hexagonal MoRuGe (P-6m2), (11-20) surface plane, 4.2 Å thick layer by HSE06 hybrid DFT (remark: doubtful: it includes the strain energy of another functional's geometry) => surface energy 2.33 J/m²
Sr6InAl (I4/mmm), (100) surface, 8.6 Å film by PET-OMat-S (machine-learned potential) => surface energy 0.34 J/m²
tetragonal Ir3Co5 (I-4m2) by PBEsol+DMFT => largest lasting moment of a d shell in the paramagnet 0.685 μB, largest instantaneous moment of a d shell 1.629 μB, mass enhancement of the quasiparticles 1.830
Sr8Cd2In2Sn3Si (Fmm2) by GGA-PBEsol => formation energy -0.51 eV per atom